Relaxed structures from a DFT study of Sn substituting for Au at the Σ7 (321)[-111] symmetric tilt grain boundary in fcc Au; one Sn atom per 0.32 nm² of boundary, pulled along its normal at 0 K with the lateral lattice held, 44-site bicrystal 5.1 Å across at its narrowest with boundaries 12 Å apart

They can include metastable forms, forms that only their symmetry keeps from distorting, and reference structures, such as a clean host or a free molecule. Many lattices were held, and may come from another functional. Learned potentials proposed many of the starting structures, and made any amorphous part.

A periodic cell (42 Au and 2 Sn atoms), relaxed in r2SCAN with the lattice held, which leaves a compressive stress of 1.5 GPa along z:
44
Lattice="4.7654 4.4576 0 -2.3827 4.4576 0 0 0 24.8526" pbc="T T T"
Au 4.004 5.58 0.581
Sn 1.88 7.325 0.887
Au 1.669 4.02 1.429
Au -0.588 5.744 2.064
Au -0.641 2.988 2.684
Au 4.107 4.591 3.265
Au 1.751 6.168 3.711
Au 1.755 3.307 4.268
Au -0.605 4.921 4.845
Au -0.613 2.063 5.437
Au 1.779 8.118 5.962
Au 1.788 5.261 6.476
Au 1.799 2.4 7.003
Au -0.594 3.999 7.594
Au -0.57 1.156 8.171
Au 1.817 7.21 8.728
Au 1.842 4.329 9.173
Au -0.559 5.932 9.755
Au -0.612 3.176 10.377
Au 4.279 4.9 11.009
Sn 1.684 6.05 11.552
Au 1.944 3.339 11.858
Au -1.635 3.353 13.001
Au 0.544 1.653 13.484
Au 0.651 4.735 13.951
Au 2.977 3.1 14.502
Au 2.972 5.888 15.106
Au -1.792 4.292 15.685
Au 0.593 2.729 16.156
Au 0.586 5.588 16.717
Au 2.964 3.979 17.283
Au 2.98 6.851 17.847
Au 0.59 0.802 18.383
Au 0.591 3.651 18.909
Au 0.585 6.517 19.443
Au 2.982 4.931 20.009
Au 2.978 7.78 20.573
Au 0.588 1.725 21.136
Au 0.589 4.619 21.607
Au 2.977 3.025 22.185
Au 2.969 5.813 22.789
Au -1.851 4.18 23.34
Au 0.639 2.806 23.808
Au 0.433 5.564 24.291

A periodic cell (42 Au and 2 Sn atoms), relaxed in r2SCAN with the lattice held, which leaves a tensile stress of 3.1 GPa along z:
44
Lattice="4.7654 4.4576 0 -2.3827 4.4576 0 0 0 25.5981" pbc="T T T"
Au 4.074 5.56 0.599
Sn 1.926 7.294 0.913
Au 1.7 3.952 1.458
Au -0.491 5.693 2.141
Au -0.612 2.931 2.778
Au 4.143 4.557 3.348
Au 1.791 6.141 3.901
Au 1.773 3.281 4.386
Au -0.589 4.899 4.986
Au -0.601 2.055 5.61
Au 1.779 8.127 6.12
Au 1.783 5.239 6.694
Au 1.78 2.393 7.204
Au -0.615 4.008 7.827
Au -0.594 1.168 8.428
Au 1.769 7.222 8.912
Au 1.802 4.349 9.466
Au -0.592 5.976 10.037
Au -0.715 3.213 10.671
Au 4.245 4.956 11.359
Sn 1.637 6.074 11.901
Au 1.872 3.35 12.214
Au -1.68 3.395 13.384
Au 0.519 1.702 13.95
Au 0.626 4.748 14.384
Au 2.941 3.13 14.943
Au 2.934 5.933 15.578
Au -1.824 4.317 16.152
Au 0.568 2.75 16.678
Au 0.565 5.603 17.221
Au 2.952 3.994 17.806
Au 2.967 6.862 18.388
Au 0.587 0.801 18.929
Au 0.596 3.656 19.483
Au 0.599 6.509 20.023
Au 2.997 4.92 20.605
Au -1.767 3.311 21.19
Au 0.614 1.707 21.733
Au 0.623 4.599 22.26
Au 3.011 2.983 22.835
Au 3.006 5.786 23.467
Au -1.828 4.166 24.028
Au 0.662 2.755 24.463
Au 0.478 5.517 25.028

A periodic cell (42 Au and 2 Sn atoms), relaxed in r2SCAN with the lattice held, which leaves a tensile stress of 6.2 GPa along z:
44
Lattice="4.7654 4.4576 0 -2.3827 4.4576 0 0 0 26.3437" pbc="T T T"
Au -0.616 1.152 0.631
Sn 1.955 7.319 0.914
Au 1.744 3.998 1.52
Au -0.411 5.742 2.217
Au -0.595 2.961 2.85
Au 4.169 4.588 3.436
Au 1.829 6.181 4.087
Au 1.79 3.309 4.51
Au -0.574 4.92 5.111
Au -0.577 2.085 5.772
Au 1.794 8.157 6.288
Au 1.788 5.221 6.892
Au 1.777 2.377 7.407
Au -0.61 4 8.067
Au -0.592 1.153 8.667
Au 1.752 7.196 9.095
Au 1.791 4.33 9.742
Au -0.593 5.957 10.331
Au -0.771 3.173 10.965
Au 4.21 4.91 11.646
Sn 1.622 6.056 12.265
Au 1.808 3.307 12.554
Au -1.708 3.423 13.763
Au 0.52 1.73 14.429
Au 0.631 4.725 14.796
Au 2.938 3.113 15.395
Au 2.919 5.932 16.042
Au -1.843 4.312 16.619
Au 0.551 2.747 17.204
Au 0.554 5.596 17.719
Au 2.941 3.993 18.333
Au 2.953 6.867 18.923
Au 0.585 0.804 19.472
Au 0.593 3.666 20.054
Au 0.607 6.518 20.603
Au 3.002 4.934 21.192
Au -1.757 3.33 21.807
Au 0.629 1.72 22.322
Au 0.641 4.613 22.907
Au 3.027 2.992 23.482
Au 3.008 5.81 24.131
Au -1.831 4.199 24.726
Au 0.663 2.736 25.098
Au 0.508 5.501 25.761

A periodic cell (42 Au and 2 Sn atoms), relaxed in r2SCAN with the lattice held, which leaves a tensile stress of 7.7 GPa along z:
44
Lattice="4.7654 4.4576 0 -2.3827 4.4576 0 0 0 27.0893" pbc="T T T"
Au -0.471 1.264 0.711
Sn 1.966 7.351 0.89
Au 1.867 4.357 1.802
Au -0.413 5.993 2.309
Au -0.549 3.117 2.901
Au 4.233 4.705 3.559
Au 1.867 6.295 4.241
Au 1.821 3.386 4.685
Au -0.567 4.969 5.234
Au -0.573 2.129 5.941
Au 1.804 8.181 6.488
Au 1.756 5.187 7.059
Au 1.751 2.324 7.606
Au -0.64 3.943 8.313
Au 4.121 5.527 8.863
Au 1.693 7.075 9.307
Au 1.712 4.207 9.983
Au -0.652 5.795 10.647
Au -0.8 2.924 11.236
Au 4.077 4.568 11.753
Sn 1.595 6.039 12.675
Au 1.641 3.206 12.819
Au -1.653 3.459 14.105
Au 0.633 1.76 14.97
Au 0.74 4.683 15.19
Au 3.061 3.06 15.89
Au 2.994 5.88 16.523
Au -1.772 4.275 17.091
Au 0.596 2.713 17.758
Au 0.596 5.563 18.228
Au 2.977 3.971 18.879
Au 2.972 6.856 19.457
Au 0.608 0.794 20.031
Au 0.604 3.68 20.617
Au 0.625 6.533 21.19
Au 3.002 4.96 21.769
Au -1.767 3.364 22.425
Au 0.616 1.757 22.886
Au 0.603 4.655 23.551
Au 2.982 3.047 24.123
Au 2.909 5.864 24.773
Au -1.915 4.244 25.451
Au 0.573 2.714 25.67
Au 0.466 5.47 26.54

A periodic cell (42 Au and 2 Sn atoms), relaxed in r2SCAN with the lattice held, which leaves a tensile stress of 6.2 GPa along z:
44
Lattice="4.7654 4.4576 0 -2.3827 4.4576 0 0 0 28.5805" pbc="T T T"
Sn 1.429 6.861 0.142
Au -0.786 1.482 0.634
Au 0.28 4.16 0.578
Au 2.694 3.97 2.185
Au 0.214 5.625 2.909
Au 0.109 2.694 3.088
Au -2.191 4.322 3.868
Au 2.636 5.923 4.458
Au 2.579 3.003 5.064
Au 0.171 4.522 5.609
Au 0.179 1.682 6.213
Au 2.552 7.704 6.807
Au 2.519 4.792 7.345
Au 0.113 6.357 7.924
Au 0.113 3.501 8.536
Au 0.091 0.588 9.12
Au 2.423 6.576 9.672
Au 2.467 3.724 10.263
Au 0.101 5.332 10.925
Au 0.061 2.467 11.321
Au 2.352 8.498 11.974
Au 1.017 6.477 13.369
Au -0.013 3.939 13.725
Sn 3.62 5.844 13.755
Au 0.219 5.508 15.981
Au -0.071 2.347 16.113
Au 2.178 3.622 17.251
Au 2.188 6.501 17.693
Au 4.527 4.881 18.244
Au -0.289 3.269 18.855
Au -0.283 6.089 19.396
Au 2.062 4.515 20.051
Au 2.064 7.368 20.598
Au -0.289 1.291 21.177
Au -0.331 4.165 21.775
Au 2.043 2.521 22.325
Au 2.05 5.391 22.865
Au 2.052 8.281 23.461
Au -0.304 2.227 23.979
Au 2.022 3.45 25.09
Au 2.086 6.287 25.587
Au 4.229 4.463 26.642
Au -0.249 2.866 26.75
Au -0.34 5.676 26.878

A periodic cell (42 Au and 2 Sn atoms), relaxed in r2SCAN with the lattice held, which leaves a tensile stress of 6.6 GPa along z:
44
Lattice="4.7654 4.4576 0 -2.3827 4.4576 0 0 0 29.326" pbc="T T T"
Au 4.04 5.41 0.326
Sn 1.52 6.635 0.349
Au -0.829 3.815 0.962
Au 2.8 3.931 2.317
Au 0.446 5.561 2.805
Au 0.387 2.702 3.313
Au -1.929 4.338 3.871
Au 2.837 5.947 4.493
Au 2.843 3.075 5.109
Au 0.442 4.688 5.694
Au 0.416 1.835 6.23
Au 2.811 7.905 6.833
Au 2.789 5.042 7.406
Au 0.377 6.647 7.969
Au 0.368 3.809 8.565
Au 0.359 0.955 9.16
Au 2.704 7.016 9.743
Au 2.733 4.171 10.291
Au 0.4 5.794 10.921
Au 0.356 2.9 11.348
Au 0.139 0.144 12.059
Au 1.54 6.903 13.431
Au 0.199 4.516 13.602
Sn -0.606 1.93 14.097
Au 0.236 6.15 15.805
Au -0.034 1.697 16.801
Au 2.163 6.093 17.936
Au 2.07 3.021 18.159
Au 4.269 4.436 19.097
Au -0.529 2.847 19.516
Au -0.599 5.651 20.302
Au 1.762 4.162 20.762
Au 1.746 7.018 21.371
Au 4.103 5.427 21.982
Au -0.642 3.85 22.551
Au 1.694 2.234 23.16
Au 1.703 5.143 23.678
Au 1.709 8.015 24.214
Au -0.638 2.08 24.8
Au 1.752 3.311 25.924
Au 1.745 6.156 26.521
Au 4.206 4.557 26.888
Au -0.527 2.937 27.547
Au -0.582 5.716 28.045

A periodic cell (42 Au and 2 Sn atoms), relaxed in r2SCAN with the lattice held, which leaves a tensile stress of 6.7 GPa along z:
44
Lattice="4.7654 4.4576 0 -2.3827 4.4576 0 0 0 30.0716" pbc="T T T"
Au 3.98 5.267 0.393
Sn 1.467 6.558 0.424
Au -0.852 3.678 1.039
Au 2.753 3.859 2.432
Au 0.387 5.489 2.87
Au 0.34 2.654 3.427
Au -1.975 4.307 3.978
Au 2.777 5.941 4.573
Au 2.795 3.107 5.223
Au 0.394 4.757 5.794
Au 0.365 1.934 6.337
Au 2.759 8.038 6.933
Au 2.741 5.217 7.512
Au 0.331 6.86 8.086
Au 0.314 4.061 8.671
Au 0.306 1.248 9.274
Au 2.66 7.333 9.858
Au 2.688 4.507 10.41
Au 0.345 6.157 11.033
Au 0.299 3.298 11.474
Au 0.118 0.538 12.153
Au 1.559 7.261 13.483
Au 0.141 4.929 13.744
Sn -0.613 2.322 14.213
Au 0.554 6.494 15.974
Au 0.315 2.332 16.789
Au 2.57 7.013 17.761
Au 2.383 2.498 18.695
Au -0.173 2.845 19.619
Au 1.997 8.241 20.2
Au -0.649 5.397 21.051
Au 1.768 3.816 21.414
Au 1.635 6.545 22.381
Au 4.061 5.066 22.748
Au -0.691 3.511 23.293
Au 1.588 1.876 23.987
Au 1.604 4.773 24.558
Au 1.638 7.709 25.059
Au -0.722 1.778 25.593
Au 1.7 3.017 26.76
Au 1.714 5.891 27.375
Au 4.16 4.316 27.716
Au -0.593 2.744 28.341
Au -0.64 5.529 28.888

A periodic cell (42 Au and 2 Sn atoms), relaxed in r2SCAN with the lattice held, which leaves a tensile stress of 6.6 GPa along z:
44
Lattice="4.7654 4.4576 0 -2.3827 4.4576 0 0 0 30.8172" pbc="T T T"
Au 3.868 5.031 0.513
Sn 1.367 6.401 0.471
Au -0.915 3.439 1.16
Au 2.725 3.654 2.608
Au 0.35 5.29 2.937
Au 0.311 2.482 3.559
Au -1.993 4.156 4.092
Au 2.738 5.818 4.671
Au 2.799 3.052 5.402
Au 0.383 4.725 5.91
Au 0.371 1.947 6.483
Au 2.773 8.096 7.078
Au 2.746 5.324 7.649
Au 0.362 7.019 8.268
Au 0.337 4.255 8.82
Au 0.33 1.487 9.419
Au 2.702 7.616 10.034
Au 2.733 4.822 10.589
Au 0.376 6.503 11.201
Au 0.33 3.677 11.649
Au 0.208 0.921 12.305
Au 1.64 7.641 13.617
Au 0.226 5.32 13.935
Sn -0.538 2.706 14.363
Au 0.674 6.943 16.135
Au 0.437 2.926 16.925
Au 2.696 7.47 17.964
Au 2.52 3.179 18.792
Au -0.027 3.645 19.64
Au 2.188 7.89 20.747
Au 2.053 4.23 21.36
Au -0.529 4.714 22.177
Au 1.603 6.312 23.168
Au 4.018 4.708 23.41
Au -0.835 3.084 24.404
Au 1.497 1.504 24.79
Au 1.536 4.433 25.326
Au 1.479 7.321 25.893
Au 3.948 5.762 26.516
Au 1.558 2.671 27.562
Au 1.609 5.521 28.237
Au 4.007 3.913 28.634
Au -0.684 2.446 29.206
Au -0.758 5.23 29.725

A periodic cell (42 Au and 2 Sn atoms), relaxed in r2SCAN with the lattice held, which leaves a tensile stress of 7.3 GPa along z:
44
Lattice="4.7654 4.4576 0 -2.3827 4.4576 0 0 0 27.4621" pbc="T T T"
Sn 1.977 7.128 0.688
Au -0.392 1.138 0.826
Au 1.909 4.326 1.905
Au -0.402 5.953 2.539
Au -0.501 3.044 3.015
Au 4.263 4.62 3.611
Au 1.921 6.268 4.332
Au 1.867 3.376 4.804
Au -0.551 4.943 5.345
Au -0.55 2.12 6.03
Au 1.825 8.181 6.578
Au 1.768 5.193 7.153
Au 1.759 2.339 7.7
Au -0.622 3.975 8.386
Au 4.111 5.541 8.926
Au 1.669 7.106 9.399
Au 1.712 4.297 10.119
Au -0.668 5.873 10.729
Au -0.771 2.96 11.184
Au 4.065 4.586 11.823
Au 1.591 3.328 12.912
Sn 1.594 6.241 13.035
Au -1.303 3.668 13.945
Au 0.679 1.847 15.141
Au 0.85 4.758 15.428
Au 3.052 3.025 16.351
Au 3.064 5.869 16.798
Au -1.685 4.272 17.19
Au 0.59 2.659 18.016
Au 0.606 5.518 18.53
Au 2.986 3.973 19.177
Au 2.97 6.877 19.702
Au 0.613 0.807 20.316
Au 0.595 3.701 20.868
Au 0.618 6.542 21.483
Au 2.983 4.989 21.999
Au -1.786 3.445 22.657
Au 0.607 1.849 23.158
Au 0.471 4.681 24.061
Au 2.89 3.086 24.371
Au 2.907 5.919 24.82
Au -2.052 4.162 25.772
Au 0.523 2.598 26.049
Au 0.119 5.231 27.243

A periodic cell (42 Au and 2 Sn atoms), relaxed in r2SCAN with the lattice held, which leaves a tensile stress of 8.0 GPa along z:
44
Lattice="4.7654 4.4576 0 -2.3827 4.4576 0 0 0 27.2757" pbc="T T T"
Au -0.423 1.281 0.74
Sn 1.988 7.351 0.873
Au 1.888 4.388 1.814
Au -0.384 6.029 2.341
Au -0.535 3.145 2.916
Au 4.244 4.728 3.582
Au 1.884 6.321 4.275
Au 1.835 3.409 4.714
Au -0.56 4.984 5.259
Au -0.564 2.141 5.975
Au 1.813 8.19 6.533
Au 1.754 5.183 7.093
Au 1.748 2.315 7.65
Au -0.638 3.932 8.366
Au 4.115 5.508 8.912
Au 1.684 7.052 9.352
Au 1.708 4.189 10.042
Au -0.659 5.773 10.709
Au -0.815 2.889 11.282
Au 4.064 4.532 11.811
Sn 1.582 6.041 12.773
Au 1.603 3.191 12.877
Au -1.63 3.455 14.177
Au 0.655 1.757 15.078
Au 0.765 4.669 15.278
Au 3.082 3.035 16.021
Au 3.006 5.86 16.637
Au -1.758 4.262 17.195
Au 0.596 2.694 17.882
Au 0.595 5.547 18.355
Au 2.973 3.962 19.006
Au 2.965 6.852 19.579
Au 0.6 0.792 20.168
Au 0.596 3.683 20.747
Au 0.615 6.54 21.332
Au 2.989 4.971 21.906
Au -1.783 3.383 22.561
Au 0.601 1.78 23.03
Au 0.578 4.67 23.711
Au 2.958 3.07 24.276
Au 2.884 5.893 24.9
Au -1.946 4.259 25.633
Au 0.545 2.718 25.829
Au 0.45 5.475 26.728

A periodic cell (42 Au and 2 Sn atoms), relaxed in PBEsol with the lattice held, which leaves a compressive stress of 1.6 GPa along z:
44
Lattice="4.7135 4.4091 0 -2.3567 4.4091 0 0 0 24.5818" pbc="T T T"
Au 3.983 5.524 0.576
Sn 1.867 7.241 0.862
Au 1.666 4.02 1.425
Au -0.595 5.705 2.026
Au -0.621 2.97 2.65
Au 4.067 4.542 3.225
Au 1.732 6.099 3.649
Au 1.745 3.269 4.224
Au -0.596 4.867 4.784
Au -0.605 2.039 5.364
Au 1.767 8.021 5.892
Au 1.772 5.2 6.396
Au 1.788 2.363 6.922
Au -0.579 3.945 7.504
Au -0.563 1.134 8.063
Au 1.807 7.122 8.64
Au 1.829 4.269 9.062
Au -0.555 5.843 9.638
Au -0.58 3.108 10.262
Au 4.227 4.792 10.861
Sn 1.67 5.979 11.426
Au 1.912 3.288 11.713
Au -1.605 3.311 12.859
Au 0.539 1.621 13.318
Au 0.647 4.661 13.807
Au 2.961 3.049 14.32
Au 2.945 5.811 14.931
Au -1.765 4.241 15.512
Au 0.599 2.69 15.965
Au 0.589 5.526 16.531
Au 2.939 3.932 17.084
Au 2.954 6.771 17.641
Au 0.59 0.794 18.18
Au 0.589 3.611 18.689
Au 0.582 6.452 19.229
Au 2.954 4.882 19.786
Au 2.948 7.697 20.338
Au 0.581 1.714 20.905
Au 0.587 4.572 21.357
Au 2.947 3.003 21.938
Au 2.932 5.763 22.55
Au -1.824 4.151 23.063
Au 0.639 2.783 23.552
Au 0.427 5.503 24.009

A periodic cell (42 Au and 2 Sn atoms), relaxed in PBEsol with the lattice held, which leaves a tensile stress of 3.7 GPa along z:
44
Lattice="4.7135 4.4091 0 -2.3567 4.4091 0 0 0 25.3193" pbc="T T T"
Au 4.068 5.514 0.589
Sn 1.917 7.212 0.896
Au 1.711 4.004 1.475
Au -0.517 5.685 2.103
Au -0.577 2.932 2.744
Au 4.109 4.524 3.308
Au 1.773 6.085 3.815
Au 1.769 3.258 4.352
Au -0.58 4.855 4.925
Au -0.597 2.036 5.532
Au 1.762 8.032 6.051
Au 1.758 5.193 6.605
Au 1.76 2.37 7.124
Au -0.613 3.961 7.73
Au -0.606 1.15 8.305
Au 1.747 7.141 8.841
Au 1.769 4.293 9.348
Au -0.616 5.884 9.912
Au -0.678 3.132 10.553
Au 4.166 4.814 11.183
Sn 1.603 6.013 11.761
Au 1.809 3.302 12.066
Au -1.662 3.347 13.238
Au 0.497 1.66 13.779
Au 0.606 4.669 14.245
Au 2.914 3.075 14.751
Au 2.896 5.849 15.402
Au -1.811 4.258 15.977
Au 0.564 2.708 16.477
Au 0.556 5.539 17.031
Au 2.914 3.945 17.601
Au 2.933 6.783 18.177
Au 0.577 0.794 18.717
Au 0.585 3.616 19.258
Au 0.586 6.446 19.799
Au 2.962 4.873 20.375
Au -1.75 3.279 20.944
Au 0.598 1.701 21.497
Au 0.617 4.56 21.999
Au 2.981 2.968 22.575
Au 2.963 5.744 23.225
Au -1.799 4.149 23.73
Au 0.666 2.747 24.195
Au 0.469 5.469 24.738

A periodic cell (42 Au and 2 Sn atoms), relaxed in PBEsol with the lattice held, which leaves a tensile stress of 7.1 GPa along z:
44
Lattice="4.7135 4.4091 0 -2.3567 4.4091 0 0 0 26.0567" pbc="T T T"
Au -0.556 1.15 0.613
Sn 1.929 7.218 0.908
Au 1.779 4.148 1.636
Au -0.482 5.778 2.185
Au -0.55 2.974 2.818
Au 4.146 4.56 3.404
Au 1.802 6.127 3.99
Au 1.785 3.281 4.503
Au -0.574 4.866 5.063
Au -0.586 2.052 5.696
Au 1.769 8.043 6.224
Au 1.751 5.166 6.803
Au 1.749 2.341 7.331
Au -0.621 3.937 7.966
Au 4.091 5.522 8.523
Au 1.717 7.086 9.036
Au 1.73 4.246 9.622
Au -0.644 5.833 10.209
Au -0.713 3.031 10.842
Au 4.096 4.662 11.393
Sn 1.589 6.002 12.118
Au 1.716 3.251 12.413
Au -1.678 3.392 13.608
Au 0.508 1.703 14.299
Au 0.612 4.654 14.68
Au 2.928 3.076 15.188
Au 2.884 5.859 15.878
Au -1.824 4.256 16.452
Au 0.555 2.716 17.015
Au 0.547 5.54 17.53
Au 2.908 3.947 18.127
Au 2.922 6.783 18.714
Au 0.576 0.788 19.257
Au 0.581 3.618 19.826
Au 0.593 6.441 20.37
Au 2.962 4.867 20.958
Au -1.747 3.274 21.553
Au 0.603 1.688 22.068
Au 0.625 4.557 22.632
Au 2.989 2.953 23.206
Au 2.947 5.736 23.893
Au -1.808 4.156 24.404
Au 0.654 2.697 24.784
Au 0.485 5.417 25.476

A periodic cell (42 Au and 2 Sn atoms), relaxed in PBEsol with the lattice held, which leaves a tensile stress of 9.1 GPa along z:
44
Lattice="4.7135 4.4091 0 -2.3567 4.4091 0 0 0 26.7942" pbc="T T T"
Au -0.397 1.21 0.685
Sn 1.988 7.225 0.871
Au 1.868 4.315 1.777
Au -0.409 5.911 2.304
Au -0.495 3.054 2.895
Au 4.208 4.621 3.503
Au 1.859 6.201 4.154
Au 1.827 3.335 4.648
Au -0.55 4.9 5.198
Au -0.561 2.081 5.861
Au 1.786 8.065 6.409
Au 1.745 5.151 6.98
Au 1.736 2.317 7.53
Au -0.632 3.905 8.191
Au 4.061 5.469 8.741
Au 1.674 7.012 9.237
Au 1.679 4.18 9.885
Au -0.687 5.75 10.494
Au -0.77 2.894 11.091
Au 4.02 4.488 11.61
Sn 1.543 5.975 12.504
Au 1.578 3.176 12.715
Au -1.638 3.388 13.95
Au 0.579 1.696 14.802
Au 0.668 4.589 15.109
Au 3.005 3.016 15.64
Au 2.92 5.808 16.351
Au -1.8 4.214 16.925
Au 0.567 2.679 17.542
Au 0.561 5.506 18.025
Au 2.915 3.922 18.651
Au 2.915 6.765 19.243
Au 0.573 0.774 19.8
Au 0.568 3.62 20.379
Au 0.583 6.446 20.933
Au 2.94 4.881 21.525
Au 2.937 7.707 22.152
Au 0.574 1.716 22.637
Au 0.583 4.589 23.254
Au 2.936 2.996 23.828
Au 2.851 5.788 24.527
Au -1.881 4.215 25.069
Au 0.564 2.695 25.376
Au 0.428 5.412 26.234

A periodic cell (42 Au and 2 Sn atoms), relaxed in PBEsol with the lattice held, which leaves a tensile stress of 9.8 GPa along z:
44
Lattice="4.7135 4.4091 0 -2.3567 4.4091 0 0 0 27.1629" pbc="T T T"
Au -0.275 1.215 0.752
Sn 2.06 7.198 0.801
Au 1.924 4.378 1.838
Au -0.339 5.974 2.389
Au -0.447 3.089 2.946
Au 4.252 4.646 3.552
Au 1.906 6.236 4.235
Au 1.862 3.366 4.729
Au -0.532 4.917 5.27
Au -0.541 2.096 5.944
Au 1.799 8.075 6.506
Au 1.741 5.147 7.071
Au 1.727 2.308 7.636
Au -0.639 3.894 8.305
Au 4.038 5.445 8.849
Au 1.641 6.985 9.343
Au 1.647 4.162 10.027
Au -0.727 5.719 10.632
Au -0.83 2.837 11.193
Au 3.971 4.43 11.744
Sn 1.476 5.989 12.729
Au 1.466 3.164 12.841
Au -1.596 3.37 14.114
Au 0.627 1.681 15.025
Au 0.71 4.552 15.321
Au 3.043 2.966 15.926
Au 2.955 5.77 16.588
Au -1.769 4.187 17.155
Au 0.579 2.645 17.794
Au 0.573 5.476 18.285
Au 2.918 3.906 18.919
Au 2.909 6.758 19.505
Au 0.561 0.772 20.074
Au 0.551 3.625 20.647
Au 0.558 6.454 21.221
Au 2.906 4.899 21.805
Au 2.896 7.74 22.432
Au 0.532 1.75 22.93
Au 0.52 4.613 23.573
Au 2.87 3.035 24.135
Au 2.781 5.839 24.782
Au -1.951 4.251 25.401
Au 0.486 2.708 25.703
Au 0.353 5.432 26.626

A periodic cell (42 Au and 2 Sn atoms), relaxed in RPBE with the lattice held, which leaves a compressive stress of 1.4 GPa along z:
44
Lattice="4.8478 4.5347 0 -2.4239 4.5347 0 0 0 25.2823" pbc="T T T"
Au 4.083 5.665 0.594
Sn 1.898 7.426 0.895
Au 1.684 4.111 1.465
Au -0.606 5.856 2.107
Au -0.659 3.038 2.734
Au 4.173 4.67 3.319
Au 1.78 6.271 3.787
Au 1.785 3.358 4.341
Au -0.618 4.998 4.927
Au -0.626 2.094 5.533
Au 1.81 8.253 6.059
Au 1.818 5.335 6.589
Au 1.829 2.426 7.116
Au -0.603 4.058 7.722
Au -0.582 1.161 8.307
Au 1.847 7.319 8.86
Au 1.877 4.387 9.33
Au -0.562 6.02 9.916
Au -0.612 3.202 10.541
Au 4.369 4.946 11.185
Sn 1.733 6.167 11.752
Au 1.971 3.393 12.056
Au -1.62 3.417 13.226
Au 0.583 1.676 13.729
Au 0.691 4.802 14.214
Au 3.051 3.144 14.744
Au 3.041 5.99 15.367
Au -1.813 4.362 15.957
Au 0.615 2.769 16.447
Au 0.607 5.684 17.009
Au 3.023 4.047 17.58
Au 3.035 6.968 18.156
Au 0.602 0.811 18.698
Au 0.605 3.714 19.232
Au 0.597 6.627 19.776
Au 3.033 5.013 20.353
Au 3.026 7.912 20.923
Au 0.594 1.754 21.484
Au 0.599 4.697 21.974
Au 3.015 3.067 22.565
Au 3.006 5.914 23.186
Au -1.907 4.256 23.72
Au 0.626 2.845 24.203
Au 0.405 5.639 24.704

A periodic cell (42 Au and 2 Sn atoms), relaxed in RPBE with the lattice held, which leaves a tensile stress of 2.2 GPa along z:
44
Lattice="4.8478 4.5347 0 -2.4239 4.5347 0 0 0 26.0407" pbc="T T T"
Au 4.161 5.651 0.611
Sn 1.938 7.391 0.935
Au 1.724 4.094 1.522
Au -0.526 5.837 2.187
Au -0.619 2.999 2.829
Au 4.216 4.653 3.405
Au 1.824 6.265 3.969
Au 1.81 3.351 4.473
Au -0.599 4.991 5.07
Au -0.611 2.099 5.705
Au 1.811 8.27 6.223
Au 1.813 5.325 6.804
Au 1.811 2.428 7.322
Au -0.625 4.07 7.957
Au -0.611 1.173 8.554
Au 1.801 7.33 9.058
Au 1.831 4.405 9.622
Au -0.604 6.059 10.199
Au -0.696 3.222 10.84
Au 4.325 4.966 11.506
Sn 1.688 6.202 12.092
Au 1.89 3.408 12.417
Au -1.664 3.465 13.612
Au 0.564 1.73 14.213
Au 0.669 4.806 14.659
Au 3.021 3.164 15.192
Au 3.006 6.026 15.846
Au -1.847 4.379 16.431
Au 0.589 2.786 16.985
Au 0.587 5.692 17.521
Au 3.009 4.056 18.112
Au 3.02 6.976 18.705
Au 0.599 0.806 19.25
Au 0.607 3.715 19.818
Au 0.61 6.617 20.363
Au 3.044 5.001 20.957
Au 3.042 7.9 21.547
Au 0.615 1.737 22.083
Au 0.628 4.68 22.635
Au 3.045 3.032 23.222
Au 3.029 5.892 23.877
Au -1.89 4.251 24.409
Au 0.639 2.794 24.854
Au 0.441 5.593 25.455

A periodic cell (42 Au and 2 Sn atoms), relaxed in RPBE with the lattice held, which leaves a tensile stress of 4.3 GPa along z:
44
Lattice="4.8478 4.5347 0 -2.4239 4.5347 0 0 0 26.7992" pbc="T T T"
Au -0.599 1.154 0.638
Sn 1.934 7.377 0.948
Au 1.808 4.295 1.752
Au -0.518 5.957 2.259
Au -0.59 3.05 2.891
Au 4.267 4.694 3.51
Au 1.856 6.319 4.148
Au 1.831 3.379 4.642
Au -0.588 5.007 5.198
Au -0.598 2.124 5.87
Au 1.826 8.292 6.404
Au 1.805 5.3 6.995
Au 1.804 2.398 7.528
Au -0.629 4.049 8.201
Au 4.223 5.677 8.759
Au 1.774 7.272 9.252
Au 1.787 4.362 9.889
Au -0.629 6.005 10.507
Au -0.701 3.097 11.138
Au 4.245 4.756 11.647
Sn 1.695 6.218 12.452
Au 1.802 3.37 12.759
Au -1.651 3.559 13.971
Au 0.617 1.823 14.774
Au 0.712 4.821 15.087
Au 3.085 3.195 15.629
Au 3.021 6.052 16.328
Au -1.837 4.395 16.912
Au 0.589 2.809 17.556
Au 0.593 5.707 18.02
Au 3.015 4.063 18.651
Au 3.013 6.981 19.254
Au 0.604 0.801 19.8
Au 0.609 3.723 20.401
Au 0.623 6.61 20.946
Au 3.046 4.993 21.55
Au 3.044 7.882 22.181
Au 0.625 1.712 22.644
Au 0.626 4.661 23.288
Au 3.039 3.002 23.872
Au 2.978 5.858 24.571
Au -1.922 4.231 25.116
Au 0.598 2.697 25.426
Au 0.442 5.495 26.228

A periodic cell (42 Au and 2 Sn atoms), relaxed in RPBE with the lattice held, which leaves a tensile stress of 5.5 GPa along z:
44
Lattice="4.8478 4.5347 0 -2.4239 4.5347 0 0 0 27.5577" pbc="T T T"
Au -0.41 1.196 0.733
Sn 2.026 7.35 0.901
Au 1.9 4.426 1.899
Au -0.428 6.065 2.413
Au -0.528 3.092 2.994
Au 4.33 4.713 3.606
Au 1.917 6.366 4.328
Au 1.878 3.415 4.801
Au -0.573 5.024 5.339
Au -0.574 2.145 6.044
Au 1.841 8.311 6.6
Au 1.789 5.28 7.179
Au 1.779 2.376 7.735
Au -0.647 4.033 8.438
Au 4.175 5.642 8.978
Au 1.711 7.226 9.45
Au 1.722 4.344 10.171
Au -0.692 5.964 10.784
Au -0.795 2.992 11.365
Au 4.15 4.633 11.881
Sn 1.599 6.246 12.884
Au 1.612 3.331 13.042
Au -1.547 3.57 14.269
Au 0.732 1.819 15.282
Au 0.817 4.762 15.515
Au 3.227 3.122 16.104
Au 3.103 5.978 16.831
Au -1.768 4.347 17.396
Au 0.621 2.752 18.102
Au 0.627 5.661 18.535
Au 3.035 4.031 19.201
Au 3.016 6.966 19.803
Au 0.607 0.792 20.378
Au 0.6 3.736 20.962
Au 0.617 6.631 21.537
Au 3.021 5.032 22.138
Au 3.003 7.933 22.807
Au 0.586 1.775 23.235
Au 0.552 4.713 23.941
Au 2.95 3.083 24.508
Au 2.822 5.936 25.248
Au -2.037 4.299 25.821
Au 0.472 2.708 26.053
Au 0.325 5.492 27.07
